Calculated properties

Ca incorporated on the Zr sublattice in hafnium zirconate in P2₁, #4 (ordered phase of the alloy) was studied in DD-RSH-CAM, where its nearest-neighbour Ca–O distance, charge state 0 equals 2.12 angstrom, its off-centre displacement of the Ca atom at charge 0 equals 0.24 angstrom, its nearest-neighbour Ca–O distance, charge state -2 equals 2.20 angstrom and its off-centre displacement of the Ca atom at charge -2 equals 0.06 angstrom.